Q: What does MACE-MPA-0 (machine-learned potential) give for LuBiO4 [P2/c]?
A: The enthalpy of formation is -2.20 eV/atom.